Calculated properties

compound  case  method  remark  E_seg at the most stable site (reference: most stable site in bulk Rh, negative = bound) [eV]
Sn at the Σ3(112)[1-10] symmetric tilt GB in fcc Rh  solute coverage of 1.41 nm⁻²  RPBE  the same calculation in r2SCAN missed its lab check  -0.31